| compound | space group | system | functional | result |
|---|---|---|---|---|
| NaO4PTl2 | P2_1/m | - | HSE06 | computed minimum direct band gap 4.19 eV |
| CeS2 | Fm-3m | - | r2SCAN | r2SCAN (∂p/∂T)_V at 300 K 2.82 MPa/K |
| Cl6IP | P-42_1m | - | HSE06 | computed energy gap 3.26 eV |
| NaTaS2 | P63/mmc | temperature: 300 | Boltzmann equation in PET-MAD, on a structure that the potential relaxed and DFT didn't | coherence fraction κC/κL at 300 K (MLIP, BTE) 1 %; proportion of heat-carrying phonon scattering due to 4-phonon interactions at 300 K (Peierls-Boltzmann equation, machine-learning force field) 15 %; mean free path above which phonons carry half of the heat at 300 K (Boltzmann transport, machine-learned potential) 56.8 nm |